First-principles data

compound; space group; system; functional; r2SCAN work of adhesion to Cu(001) [J/m2]; adhesion-to-cohesion ratio for contact with copper (001) at the r²SCAN level; r2SCAN interface energy with Cu(001) [J/m2]
B1 V2; I4/mcm, tetragonal; partner: Cu(001); r2SCAN meta-GGA; 3.40; 0.97; 1.95